Calculated properties

compound & symmetry & case & functional & remark & result \\
\hline
bixbyite In$_2$O$_3$ & Ia$\bar{3}$, No. 206 & indium-site platinum, lowest-energy configuration for each charge state & DD-r2SCAN & not checked against measurements & min eig(P$_{ij}$), elastic dipole tensor, q = +1, E$_F$ − E$_{VBM}$ = 0 (positive for expansion) -6.4 eV; elastic dipole tensor, middle principal component, q = +1, E$_F$ at VBM, positive if the defect expands the lattice -6.4 eV; maximum principal elastic dipole, charge +1, E$_F$ − E$_{VBM}$ = 0 (positive for expansion) -6.1 eV \\
diamond (C) & - & interstitial germanium atom, in the most stable geometry along its diffusion pathway & DFT-PBEsol & a rival form or path lies close; the same calculation in r2SCAN missed its lab check & min eig(P$_{ij}$), elastic dipole tensor, q = +2, E$_F$ − E$_{VBM}$ = 0 (positive for expansion) 40.0 eV; elastic dipole tensor, middle principal component, q = +2, E$_F$ at VBM, positive if the defect expands the lattice 52.1 eV; maximum principal elastic dipole, charge +2, E$_F$ − E$_{VBM}$ = 0 (positive for expansion) 83.9 eV \\